With r2SCAN meta-GGA, we obtain for Au₃Be₄ (I4/mmm) a net magnetization of 0.00 μB/atom.
With r²SCANh, we obtain for Ba₇Mo₄O₁₉ (C2/m) a net magnetization of 0.00 μB/atom.
With r2SCAN meta-GGA, we obtain for La₃B₂N₃ (P2/m) a net magnetization of 0.00 μB/atom.
Calculations on CaNi₂Ge₂ (I4/mmm) with r²SCAN+rVV10 yield a net magnetization of 0.00 μB/atom.
Calculations on Sr₂IrO₄ (distrontium iridium tetroxide) (I4/mmm) with r2SCAN meta-GGA (remark: the magnetic order is undecided) yield a net magnetization of 0.13 μB/atom. When Sr2IrO4 (K2NiF4 type) is measured, the saturation moment per atom is 0.02 μB (in a saturating field, weak ferromagnetism of canted antiferromagnet, isothermal magnetisation).
Calculations on MgZn₃Se₄ (I4̄2m) with r2SCAN meta-GGA yield a net magnetization of 0.00 μB/atom.
Calculations on YMoO₃ (Pnma) with r²SCAN+U yield a net magnetization of 0.00 μB/atom.
Calculations on Ti₆ON (P3̄1c) with r2SCAN meta-GGA yield a net magnetization of 0.00 μB/atom.